Computed values

- bare Mo(110), reaction Et* → CH2=CH2* + H* (ligand's decomposition on a metal; following C2H6 → Et* + H), 1.12 nm² cell: r2SCAN+rVV10 transition-state interatomic distance of the C–H bond broken in the reaction 1.60 Å, lower-bound estimate of the transition structure's imaginary frequency 945 1/cm
- bare tungsten(110), reaction SiMe2(C2H4CF3)(NMe2) → C7H15F3NSi* + H* (by C-H scission; SiMe2(C2H4CF3)(NMe2) = (dimethylamino)dimethyl(3,3,3-trifluoropropyl)silane), 1.13 nm² surface unit cell: r2SCAN+rVV10 C–H separation at the saddle point for the bond that breaks 1.38 Å, minimum possible magnitude of the transition state's imaginary frequency 933 1/cm, ZPE correction to the transition-state energy, relative to the separated reactants -0.14 eV
- bare Ru(0001), reaction HexSH → C6H13S* + H* (by C-H scission; HexSH = hexanethiol), 1.01 nm² cell: r2SCAN+rVV10 C–H separation at the saddle point for the bond that breaks 1.44 Å, minimum possible magnitude of the transition state's imaginary frequency 895 1/cm
- bare copper(111), reaction Ru(EtCp)(dmpd) → C14H19Ru* + H* (by C-H scission; Ru(EtCp)(dmpd) = (2,4-dimethylpentadienyl)(ethylcyclopentadienyl)ruthenium), 0.88 nm² surface unit cell: r2SCAN+rVV10 (remark: crowded by its periodic images) C–H separation at the saddle point for the bond that breaks 1.62 Å, minimum possible magnitude of the transition state's imaginary frequency 891 1/cm, ZPE correction to the transition-state energy, relative to the separated reactants -0.25 eV
- bare TiN(100) slab, reaction Hf(NEtMe)4 → C12H31HfN4* + H* (by C-H scission, on the surface's metal atoms; Hf(NEtMe)4 = tetrakis(ethylmethylamido)hafnium), 1.16 nm² surface unit cell: r2SCAN+rVV10 (remark: crowded by its periodic images) C–H separation at the saddle point for the bond that breaks 1.56 Å, minimum possible magnitude of the transition state's imaginary frequency 1069 1/cm, ZPE correction to the transition-state energy, relative to the separated reactants -0.07 eV
- 4H-polytype SiC, (000-1) surface with bilayer steps, remaining dangling bonds terminated by H, reaction CH3* + H* → CH4(g) (recombinative desorption) at two neighbouring atoms of a step's edge (Si-CH3 and Si-H), surface cell area 2.62 nm²: r2SCAN+rVV10 R(C-H) in the transition-state geometry, new bond 1.25 Å, transition-state interatomic distance of the Si–C bond broken in the reaction 2.29 Å, transition-state interatomic distance of the Si–H bond broken in the reaction 2.11 Å, lower-bound estimate of the transition structure's imaginary frequency 601 1/cm
- H-covered AlN(0001), reaction CH3(g) + H* → CH4(g) (abstraction by a radical) at a surface Al atom, H on three top atoms in four, 1.00 nm² cell: r2SCAN+rVV10 R(C-H) in the transition-state geometry, new bond 1.88 Å, transition-state interatomic distance of the Al–H bond broken in the reaction 1.77 Å, lower-bound estimate of the transition structure's imaginary frequency 393 1/cm